{"formula": "Co3S4", "sg": "I41/amd", "case": "Zn_Co (4-fold site), 1 in 12", "xc": "PBEsol", "remark": "doubtful: it includes the strain energy of another functional's geometry", "substitution energy E_sub [eV]": 0.27}